DFT results

Crystal; Symmetry; System; Method; Remark; Result
wurtzite GaN; P63mc; In on Ga's site next to Li on Ga's site, charge 0, spin 1, about C1 symmetry, nucleus: Ga with 4 N at 1.92 to 1.94 Å, 1.94 Å from the atom with the most spin; r2SCAN on HSE06 geometries; -; "⁶⁹Ga quadrupolar coupling constant C_Q 11.5 MHz; net spin within the atom's Voronoi cell -0.006 electrons"
a-InGaZnO (In:Ga:Zn = 1:4:1); -; "O atom (bonded to 2 In and 1 Ga; 2.82 Å from the defect) at an O vacancy holding one H (charge -1; as H on metal; the missing O was bonded to 3 Ga; nearest metals Ga at 1.7 Å, Ga at 1.7 Å, Ga at 1.7 Å, Ga at 3.5 Å and Ga at 3.7 Å)"; r2SCAN meta-GGA; "such values missed their lab check; a learned potential made the glass; metals trap two of the electrons, and in HSE06 such forms are almost never as stable as charge +1"; "NQCC C_Q for ¹⁷O 5.13 MHz; electric-field-gradient (EFG) asymmetry η 0.62"
Mo(110), with half a layer of O in threefold hollows (2×1); -; "C atom (in C3H7O; bonded to H, O and 2 C) of reacted Ti(OiPr)4 (split into C9H21O3Ti (on Mo and O) and C3H7O (on Mo)), coverage 0.55 per nm²"; r2SCAN on r2SCAN+rVV10 geometries; other products may be lower; "Bader atomic charge q(C) in the electronic ground state 0.42 e; net Bader charge of the core-ionized carbon atom, core-hole charge included -0.65 e; gain in QTAIM electron population of the adsorbate due to the core hole (exaggerates the charge transfer) 0.46"
subsurface interstitial N under the Si-terminated ZrSi2(021) surface; -; axes c < a < b, the most weakly bound atom of an adsorbed layer of 9.8 N atoms/nm² (6 per cell), with the others left on the surface, most stable site up to 2.58 Å deep; r2SCAN+rVV10 on rescaled rev-vdW-DF2 geometries; "the same calculation in rev-vdW-DF2 missed its lab check on pure metals; the layer reconstructs the surface, and other reconstructions may be lower; metastable, as a structure with one of the layer's atoms under the surface lies lower"; relative energy vs. surface N 0.19 eV
reaction H2O(a) + Cl(a) → HCl(a) + OH(a) on Al-terminated (110) D0₂₃-ZrAl3; -; -; r2SCAN+rVV10//rev-vdW-DF2; the same calculation in rev-vdW-DF2 missed its lab check; activation barrier with respect to the separately adsorbed reactants 0.87 eV
(0001) surface of α-quartz SiO2, originally bare and siloxane-terminated, then dosed with 3.5 HF per nm²; -; recoil ejection of SiF(OH) from the surface, T = 0 K, supercell area 1.44 nm², outward normal recoil of the whole SiF(OH) species, with its Si atom 2.08 Å deeper than the topmost atom and 2 Si–O bonds to the surface; r2SCAN meta-GGA; on a coarse k-mesh that may miss the band edges; theoretical slab E_g before the momentum kick 6.51 eV
reaction AlCl* + H* → Al* + HCl* on Al/Cu-terminated θ-CuAl2(101); -; -; optB88-vdW//rev-vdW-DF2; this method puts whole depositions too far uphill; surface reaction energy ΔE, each adsorbate in its own cell 1.57 eV
O-covered Ir(100) at a coverage of 13.6 O atoms/nm², starting from the clean surface; -; reaction O(g) → O(surface), lateral cell area of 1.18 nm²; rev-vdW-DF2//r2SCAN+rVV10; r2SCAN+rVV10 missed its lab check; average ΔE of reaction over the coverage range from zero to the present coverage -4.80 eV
amorphous oxide of Ga and Zn in the atomic ratio 1:5; -; "O atom (bonded to 4 Zn; 2.65 Å from the defect) at interstitial H (charge +1; as a hydroxyl; nearest metals Zn at 2.4 Å, Zn at 2.5 Å, Zn at 2.5 Å, Zn at 2.6 Å and Zn at 2.8 Å)"; r2SCAN meta-GGA; "such values missed their lab check; a learned potential made the glass; includes a lasting rearrangement of the glass; the sign means little, as η is near 1"; "NQCC C_Q for ¹⁷O 1.78 MHz; electric-field-gradient (EFG) asymmetry η 0.93"
initially bare Ge(100), with buckled dimers (p(2×2)), after adsorbing 1.6 I per nm²; -; removal of one surface atom as GeI(g), 1.28 nm² cell; rev-vdW-DF2//r2SCAN+rVV10; "not checked against measurements; an upper bound"; energy required for removal at the least strongly held site found, any ligands being taken from the surface 3.68 eV
F/AlN(0001) at θ = 0.75 F per surface Al; -; "surface F atom (bonded to Al; accepting an H bond from O; 0.1 Å below the adsorbate-free surface's top heavy atom) beside intact adsorbed acetylacetone (enol), surface concentration Γ = 1.00 nm⁻²"; PBEsol ΔSCF on r2SCAN+rVV10 geometries; "its lab check passed, but had no case like this; the slab has an unscreened polarization field; the slab's own field lowers the top's lines by roughly 0.55 eV against the substrate's; a bond of the surface opens"; F 1s core ionization energy (relative to the vacuum level of the surface with no adsorbate, calibrated using one experimental peak) 691.48 eV
clean Ta(110); -; "surface Ta atom (bonded to 10 Ta, and to Zn of the adsorbate; level with the adsorbate-free surface's top heavy atom; one of 3 alike) beside reacted ZnEt2 (split into C2H5Zn (on Ta) and C2H5 (on Ta)), surface concentration Γ = 0.81 nm⁻²"; RPBE ΔSCF on r2SCAN+rVV10 geometries; "its lab check passed, but had no case like this; other products may be lower"; "BE(Ta 4f7/2) relative to the Fermi edge with single-line experimental calibration 21.86 eV; Ta 4f7/2 relative binding energy (substrate line set to zero) 0.29 eV"
cubic Al-Sc compound Al2Sc; Fd-3m; randomly located aluminum vacancy defects (V_Al), defect-to-lattice-site ratio 5.9:100, corresponding to 9% of the aluminum positions; DFT (PBEsol); -; "crystal density 2.98 g/cm^3; ΔV/V_0 vs. the defect-free crystal with equal site count (uncertainty ≥ 0.5 percentage points) -1.9 %"
amorphous oxide of In and Ga in the atomic ratio 2:1; -; O atom (bonded to 4 In at 2.10 to 2.27 Å), defect-free, melt-quenched sample 8; HSE06 on r2SCAN geometries; "such values missed their lab check; a learned potential made the glass"; NQCC C_Q for ¹⁷O -1.89 MHz
molybdenum at the Σ27 (115)[1-10] symmetric tilt boundary in face-centered cubic copper; -; Cu substitutional site, 2.0 Å off the boundary plane, 1 solute/1.00 nm²; r2SCAN meta-GGA; this method missed its lab check; dopant or impurity segregation energy, bulk Cu substitutional site as zero (negative if trapped) -0.11 eV
monoclinic hafnium dioxide; P21/c; Rh at an interstitial site (Rh_i), charge 0, spin 1/2, about C1 symmetry, nucleus: Rh with 5 O at 2.11 to 2.44 Å and 2 Hf at 2.46 to 2.52 Å, part of the defect and with the most spin; HSE06 hybrid DFT; "transition-metal guests' couplings missed their lab check; this charge is never the stable one; the orbital term is left out, and may be large"; "smallest-magnitude principal value of the ¹⁰³Rh hyperfine tensor 81.1 MHz; second-largest-magnitude principal value of the ¹⁰³Rh hyperfine tensor 88.8 MHz; ¹⁰³Rh principal hyperfine coupling of largest magnitude 159 MHz; core-polarisation contribution to the isotropic ¹⁰³Rh hyperfine constant 16.5 MHz"